Simulation summary

- BP:C (F-43m, N_C = 6.7×10²⁰ cm⁻³, 1.56% of B sites), periodically repeated neutral dopants, lattice constants fixed at the undoped r2SCAN values, no SOC: HSE06 on r2SCAN geometries (remark: not checked against measurements) number of free electrons per dopant atom 1, calculated host Eg without dopants 1.964 eV
- α-Ga2O3 (R-3c) containing 1.3×10²¹ cm⁻³ substitutional H on O sites (2.08% site fraction), periodically repeated neutral dopants, lattice constants fixed at the undoped r2SCAN values, no SOC: LAK on r2SCAN geometries (remark: not checked against measurements) number of free electrons per dopant atom 1
- Bi-substituted Si3Ge (P-4m2, 3.12% of Ge atoms replaced, dopant density 3.8×10²⁰ cm⁻³), ordered alloy, periodically repeated neutral dopants, lattice constants fixed at the undoped r2SCAN values, no SOC: TASK on r2SCAN geometries (remark: not checked against measurements) number of free electrons per dopant atom 1
- Br-substituted cubic ZnS (F-43m) ([Br] = 4.0×10²⁰ cm⁻³, 1.56% of S sites), periodically repeated neutral dopants, lattice constants fixed at the undoped r2SCAN values, no SOC: r2SCAN (remark: not checked against measurements) number of free electrons per dopant atom 1
- MgZnO2, Pmc2₁ phase, with 6.25% of Zn replaced by Al (1.3 × 10^21 cm^-3), ordered alloy, periodically repeated neutral dopants, lattice constants fixed at the undoped r2SCAN values, no SOC: LAK on r2SCAN geometries (remark: not checked against measurements) number of free electrons per dopant atom 1
- 2H-MoS2 (P63/mmc) with I on 6.25% of the S sites (2.3×10²¹ cm⁻³), bulk layered crystal, periodic array of neutral dopants, at the undoped r2SCAN+rVV10 lattice, no spin-orbit coupling: HSE06 on r2SCAN+rVV10 geometries (remark: not checked against measurements; one dopant per cell can't show mixed charge states) number of free electrons per dopant atom 1
- Cl-substituted cubic ZnS (F-43m) ([Cl] = 4.0×10²⁰ cm⁻³, 1.56% of S sites), periodically repeated neutral dopants, lattice constants fixed at the undoped r2SCAN values, no SOC: r2SCAN (remark: not checked against measurements) number of free electrons per dopant atom 1
- Bi-doped ZnO (P63mc, 1.39% of Zn sites substituted, 5.9×10²⁰ cm⁻³), periodically repeated neutral dopants, lattice constants fixed at the undoped r2SCAN values, no SOC: LAK on r2SCAN geometries (remark: not checked against measurements; one dopant per cell can't show mixed charge states) number of free electrons per dopant atom 1
- P-doped ZnO (P63mc, 1.39% of Zn sites substituted, 5.9×10²⁰ cm⁻³), periodically repeated neutral impurity with 3m point symmetry, at the pure host's r2SCAN lattice constants, SOC not included: r2SCAN (remark: not checked against measurements) number of free electrons per dopant atom 3
- substitutionally Si-doped MgZnO2 (Pmc21), Si_Zn on 3.12% of the Zn sites, 6.6×10²⁰ cm⁻³, ordered alloy, periodically repeated neutral dopants, lattice constants fixed at the undoped r2SCAN values, no SOC: TASK on r2SCAN geometries (remark: not checked against measurements) number of free electrons per dopant atom 2
- Al-substituted cubic ZnS (F-43m) ([Al] = 8.0×10²⁰ cm⁻³, 3.12% of Zn sites), periodically repeated neutral dopants, lattice constants fixed at the undoped r2SCAN values, no SOC: HSE06 on r2SCAN geometries (remark: not checked against measurements) number of free electrons per dopant atom 1, calculated host Eg without dopants 3.357 eV
- α-Ga2O3 (R-3c) with 1.56 at.% of the Ga sublattice occupied by Ge (6.5×10^20 cm^-3), periodically repeated neutral dopants, lattice constants fixed at the undoped r2SCAN values, no SOC: LAK on r2SCAN geometries (remark: not checked against measurements) number of free electrons per dopant atom 1
- rutile GeO2 (P42/mnm) doped with W on 2.08% of the Ge sites (7.5×10²⁰ cm⁻³), periodic array of neutral dopants, undoped r2SCAN lattice, site symmetry mmm, no SOC: r2SCAN (remark: not checked against measurements; another form is close in energy, and other methods may prefer it; one dopant per cell can't show mixed charge states; dopant states pin the Fermi level, so the carrier count is an estimate) number of free electrons per dopant atom 0.11
- GaSb:Te (F-43m, N_Te = 2.7×10²⁰ cm⁻³, 1.56% of Sb sites), ordered doping with neutral centers, lattice parameters constrained to undoped r2SCAN+rVV10 values, excluding spin-orbit coupling: TASK on r2SCAN geometries (remark: not checked against measurements) number of free electrons per dopant atom 1
- α-Ga2O3 (R-3c) with 1.56 at.% of the Ga sublattice occupied by Ce (6.5×10^20 cm^-3), periodically repeated neutral dopants, lattice constants fixed at the undoped r2SCAN values, no SOC: LAK on r2SCAN geometries (remark: not checked against measurements; one dopant per cell can't show mixed charge states; dopant states pin the Fermi level, so the carrier count is an estimate) number of free electrons per dopant atom 0.13
- Zn2SnO4 (P4122) doped with Al on 3.12% of the Zn sites (7.7×10²⁰ cm⁻³), neutral dopant in a periodic supercell, site coordinated by 6 O, undoped r2SCAN lattice parameters, without SOC: LAK on r2SCAN geometries (remark: not checked against measurements) number of free electrons per dopant atom 1
- BP (F-43m) with Se on 3.12% of the P sites (1.3×10²¹ cm⁻³), periodic array of neutral dopants, at the undoped r2SCAN lattice, no spin-orbit coupling: HSE06 on r2SCAN geometries (remark: not checked against measurements) number of free electrons per dopant atom 1, calculated host Eg without dopants 1.961 eV
- Zn2SnO4 (P4122) with Sb replacing 6.25% of the Zn atoms, i.e. 1.5×10²¹ Sb atoms per cm³, ordered neutral dopants, site CN = 4 (O neighbors), undoped-host lattice (r2SCAN), site sym. 2, w/o SOC: LAK on r2SCAN geometries (remark: not checked against measurements; one dopant per cell can't show mixed charge states) number of free electrons per dopant atom 1
- GaP:Si (F-43m, N_Si = 7.7×10²⁰ cm⁻³, 3.12% of Ga sites), periodically repeated neutral dopants, lattice constants fixed at the undoped r2SCAN values, no SOC: LAK on r2SCAN geometries (remark: not checked against measurements) number of free electrons per dopant atom 1
- wurtzite CdS (P63mc) with Al on 2.78% of the Cd sites (5.5×10²⁰ cm⁻³), periodic array of neutral dopants, at the undoped r2SCAN+rVV10 lattice, no spin-orbit coupling: LAK on r2SCAN geometries (remark: not checked against measurements) number of free electrons per dopant atom 1
- MgZnO2 (Pmc21) with In on 12.5% of the Zn sites (2.6×10²¹ cm⁻³), ordered alloy, periodic array of neutral dopants, at the undoped r2SCAN lattice, no spin-orbit coupling: HSE06 on r2SCAN geometries (remark: not checked against measurements) number of free electrons per dopant atom 1, calculated host Eg without dopants 3.845 eV
- GaP (F-43m) with Te on 6.25% of the P sites (1.5×10²¹ cm⁻³), periodic array of neutral dopants, at the undoped r2SCAN lattice, no spin-orbit coupling: HSE06 on r2SCAN geometries (remark: not checked against measurements) number of free electrons per dopant atom 1, calculated host Eg without dopants 2.263 eV